First-principles data

We ran r²SCAN on C on Cd's site in zinc-blende CdS in F-43m and found that its distance from the C atom to its nearest neighbour, S (charge +2) is 1.71 Å, its displacement of the C atom from the lattice site (charge +2) is 0.87 Å, its distance from the C atom to its nearest neighbour, S (charge +1) is 1.78 Å, its displacement of the C atom from the lattice site (charge +1) is 0.71 Å, its distance from the C atom to its nearest neighbour, S (charge 0) is 1.69 Å and its displacement of the C atom from the lattice site (charge 0) is 1.94 Å.